{"compound": "LiAc3Co2O9", "space_group": "No. 164", "method": "r²SCAN+U", "formation enthalpy [eV per atom]": -2.60}
{"compound": "Mg6Ir5Cu", "space_group": "No. 65", "method": "r²SCAN", "formation enthalpy [eV per atom]": -0.29}
{"compound": "LaCu3Rh4O12", "space_group": "No. 204", "method": "r²SCAN+U", "formation enthalpy [eV per atom]": -1.33}
{"compound": "Ce3PuN6", "space_group": "No. 2", "method": "r²SCAN", "formation enthalpy [eV per atom]": -1.41}
{"compound": "Sr2MgPt2", "space_group": "Immm", "method": "r²SCAN", "formation enthalpy [eV per atom]": -0.83}
{"compound": "CuSc6S4", "space_group": "No. 63", "method": "r²SCAN", "formation enthalpy [eV per atom]": -1.60}
{"compound": "Ni4ZnGa", "space_group": "No. 12", "method": "r²SCAN", "formation enthalpy [eV per atom]": -0.18}
{"compound": "Na3CeHo2S6", "space_group": "C2/m", "method": "r²SCAN", "formation enthalpy [eV per atom]": -2.13}
{"compound": "Cs2MoI2Cl4", "space_group": "No. 139", "method": "r²SCAN+U+rVV10", "formation enthalpy [eV per atom]": -1.49}
{"compound": "juangodoyite Na2Cu(CO3)2", "method": "r²SCAN+U", "formation enthalpy [eV per atom]": -1.67}
{"compound": "Cs2BeCrSe4", "space_group": "No. 70", "method": "r²SCAN+rVV10", "formation enthalpy [eV per atom]": -1.07}
{"compound": "Cr2IrB2", "space_group": "No. 58", "method": "r²SCAN", "formation enthalpy [eV per atom]": -0.35}
{"compound": "Ba3Dy2O5Cl2", "space_group": "No. 139", "method": "r²SCAN", "formation enthalpy [eV per atom]": -3.34}
{"compound": "Ba2AlIrO6", "space_group": "Fm-3m", "method": "r²SCAN", "formation enthalpy [eV per atom]": -2.39}
{"compound": "TiVAs2", "space_group": "No. 164", "method": "r²SCAN", "formation enthalpy [eV per atom]": -0.85}
{"compound": "Pd6Ag2B", "space_group": "No. 225", "method": "r²SCAN", "formation enthalpy [eV per atom]": -0.20}
{"compound": "La3In2Ga2", "space_group": "C2/m", "method": "r²SCAN", "formation enthalpy [eV per atom]": -0.68}
{"compound": "Tl-2212 (Tl-2212)", "method": "r²SCAN+U", "formation enthalpy [eV per atom]": -1.75}
{"compound": "Na2CuRhO4", "space_group": "No. 10", "method": "r²SCAN", "formation enthalpy [eV per atom]": -1.26}
{"compound": "Li3Ag2NpS6", "space_group": "No. 12", "method": "r²SCAN", "formation enthalpy [eV per atom]": -1.00}
{"compound": "vanadium dioxide", "space_group": "No. 62", "method": "r²SCAN+U", "formation enthalpy [eV per atom]": -2.39, "expt.": "VO2 (P21/c): formation enthalpy = -713 kJ/mol (298 K)"}
{"compound": "Ca2LaMoO6", "space_group": "No. 14", "method": "r²SCAN+U", "formation enthalpy [eV per atom]": -2.99}
{"compound": "Sc4Co2RhZn", "space_group": "No. 166", "method": "r²SCAN", "formation enthalpy [eV per atom]": -0.50}
{"compound": "TbDyI6", "space_group": "C2", "method": "r²SCAN+rVV10", "formation enthalpy [eV per atom]": -1.62}